DFT results

| compound | symmetry | system | functional | result |
|---|---|---|---|---|
| D019 InNi3 | - | -0.8% [1-100] uniaxial strain | r²SCAN | electronic DOS in a window of about ±0.2 eV centered on the Fermi energy 0.849 states/eV per atom; spin polarization around the Fermi energy -60.78 %; largest local spin magnetic moment μ_spin 0.330 μB; strain energy Es 0.432 meV/atom; applied uniaxial stress (σ > 0 for tension) -1.350 GPa |
| CdHf5 | P4/mmm | +1% [100] uniaxial strain | GGA-PBEsol | electronic DOS in a window of about ±0.2 eV centered on the Fermi energy 1.173 states/eV per atom; strain energy Es 0.808 meV/atom; applied uniaxial stress (σ > 0 for tension) 1.057 GPa |
| CuIrW2 | I4/mmm | - | GGA-PBEsol | electronic DOS in a window of about ±0.2 eV centered on the Fermi energy 1.078 states/eV per atom; average band velocity magnitude at EF 3.219 10⁵ m/s; Hill-averaged shear modulus GH 86.46 GPa; E_VRH 236.6 GPa; single-crystal elastic constant C11 343.1 GPa; single-crystal elastic constant C12 317.7 GPa |
| CaTiPt2Sn | I-4m2 | on the lattice of CaTiPt2Al | GGA-PBEsol | electronic DOS in a window of about ±0.2 eV centered on the Fermi energy 0.678 states/eV per atom |